Compound; System; Method; Remark; Result
amorphous Ga-Zn oxide (Ga:Zn = 1:1); "O atom (bonded to 3 Ga; 3.87 Å from the defect) at interstitial H (charge -1; as a hydroxyl; nearest metals Zn at 2.5 Å, Ga at 2.5 Å, Zn at 2.5 Å, Ga at 2.6 Å and Ga at 3.0 Å)"; HSE06 on r2SCAN geometries; "such values missed their lab check; a learned potential made the glass; metals trap two of the electrons; includes a lasting rearrangement of the glass"; ¹⁷O QCC (C_Q) 5.07 MHz
O vacancy near the interface of amorphous SiO2 on single-layer MoS2; 8.0 Å into the amorphous SiO2 from interface 1, total charge 0, reaction: Si-Si + a free H atom → Si• + H-Si, or a bridge of H; HISS + transition-state theory with a kT/h prefactor; "one path at one site in one model; may include a change elsewhere in the stack; not checked against measurements"; "base-10 logarithm of the reverse rate constant (s⁻¹) including zero-point energy at 125 °C -7.7; base-10 logarithm of the reverse rate constant (s⁻¹) including zero-point energy at 400 °C 1.0"
(101)-oriented α-cristobalite SiO2 with a single-silanol surface concentration of 4.9 × 10¹⁴ cm⁻²; "C atom (in C8H21N2Sn; bonded to 3 H and N; one of 4 alike) of the adsorbed product of the step O-H* + Sn(tBu)(NMe2)3 → O-Sn(tBu)(NMe2)2* + HNMe2, coverage 0.61 × 10¹⁴ cm⁻²"; r2SCAN+rVV10; the product may have lower forms; "smallest bond length d(C–H) 1.09 Å; largest bond length d(C–H) 1.10 Å; d_C-N 1.46 Å; z − z(top heavy atom of the adsorbate-free surface) 1.9 Å"
gallium zinc oxide (amorphous, 1 Ga per 2 Zn); "Zn atom (bonded to 4 O; 3.63 Å from the defect) at an O vacancy (charge 0; the missing O was bonded to 2 Ga and 1 Zn; nearest metals Zn at 1.5 Å, Ga at 1.9 Å, Ga at 2.4 Å, Zn at 3.2 Å and Zn at 3.4 Å)"; r2SCAN; "such values missed their lab check; a learned potential made the glass"; "⁶⁷Zn quadrupole coupling constant (C_Q) -14.6 MHz; EFG tensor asymmetry 0.54"
SiH3N(CH3)2 adsorbed on Si-terminated PtSi(011) (b < a < c) precovered with 15.8 Si nm⁻²; A = 1.58 nm²; rev-vdW-DF2; "this method missed its lab check on clean surfaces; the surface itself rearranges; the search may have missed a lower arrangement of the layer"; "E_ads (negative if bound) -1.02 eV; shift in adsorption energy vs. the clean surface (positive if weaker) 0.36 eV"
Si2H6(a) → SiH3SiH2(a) + H(a) on Si-terminated TaSi2(10-12) predosed to a coverage of 7.9 Br atoms/nm²; A = 1.53 nm²; RPBE//rev-vdW-DF2; "the surface itself rearranges; an adsorbed state may be short-lived; the layer has a lower arrangement that the search missed; the saddle has no imaginary mode on a rigid slab; the layer rearranges into a higher form than its reference, and a lower one may exist; may include a further rebuilding of the surface; DFT didn't follow the whole path"; reverse activation barrier from the separately adsorbed products 0.62 eV
Si(NH2)(OH)2-NH2 + 2 HF reaction in water (Si–N cleavage, silicon nitride cluster model); associative route in 1 M pre-associated etchant with 3 extra explicit solvent waters; ωB97M-V/SMD//B3LYP-D4; this method missed its lab check; "relative Gibbs energy of the pre-reactive complex (25 °C, separated reactants as zero) -12.5 kJ/mol; relative Gibbs energy of TS1 (Si-F formation, 25 °C, separated reactants taken as zero) 1.3 kJ/mol; free energy of intermediate 1 (adduct) at 25 °C with respect to the separated reactants -48.4 kJ/mol; ΔG‡ of TS2 (2 H transfers) measured from the separated reactants at 25 °C -38.5 kJ/mol; ΔG of the second intermediate vs. separated reactants (adduct, 25 °C) -84.8 kJ/mol; Gibbs energy ΔG of transition state 3 (silicon–fluorine bond formation) at 25 °C with respect to the reactants at infinite separation -48.0 kJ/mol"
Na atom dissolved interstitially in amorphous Ta39Al14N47; largest interstitial voids as initial sites, relaxed, arithmetic mean over sites; r2SCAN; "this method missed its lab check; a learned potential made the glass; other atoms move most in some hops; single hops understate the barrier to diffusion"; "activation energy of the lowest-barrier elementary jump 1.82 eV; solution energy at the saddle point of the lowest-barrier hop, relative to bulk Na 2.75 eV"